r2SCAN+rVV10 on r2SCAN geometries predicts that an extra In atom in hydrogenated amorphous silicon carbide (SiC:H) with 42% H (charge 0, mean over cells) (remark: not checked against measurements; the glass is a bond-switching model; charge or spin leaves the guest in some cells) has a barrier to migrate 10 Å from its lowest site of 1.92 eV.